Within r2SCAN+rVV10, LaAlO3(10-14) [R-3c] grown on BiAlO3(11-20) [R3c] is found to have a smallest cross-interface atomic separation of 1.87 Å.